First-principles data

Substitutional N on the O site complexed with substitutional N on the O site in C-type Y₂O₃ (charge -1, spin 1/2, about C2 symmetry, nucleus: Y with 2 N at 2.25 to 2.26 Å and 4 O at 2.30 to 2.35 Å, 2.25 Å from the atom with the most spin) was studied in HSE (remark: this charge is never the stable one; the isotropic part lacks core polarization), where its ⁸⁹Y principal hyperfine coupling constant (smallest in magnitude) equals 12.6 MHz, its yttrium-89 principal hyperfine coupling of intermediate magnitude equals 12.9 MHz and its largest-magnitude principal value of the ⁸⁹Y hyperfine tensor equals 13.3 MHz.